Simulation summary

[r2SCAN] ZrTi₂Al₅ intermetallic [No. 139], Ge incorporated on the Al sublattice (next to 8 Al and 4 Zr), 1-in-25 replacement: substitution energy = 0.18 eV
[r2SCAN] MgY₂Ag intermetallic [No. 225], neutral interstitial Ag, supercell size: 32 atoms: largest shift of a host atom = 1.114 Å